## freestanding ZrO2 membrane with (011) faces and 8 cation layers, derived from the polar oIII polymorph (Pca2_1), polar axis along c, under +3% biaxial strain, clean surfaces labeled by the as-cut polarization
r2SCAN+rVV10 results
remark: not checked against measurements; the film left that phase as it relaxed, and what it became depends on the search
average metal–oxygen bond distance for O bonded to 3 cations at the positively poled surface: 2.18 Å
average Bader charge on O atoms bonded to 3 cations at the positively polarized surface: -1.32 e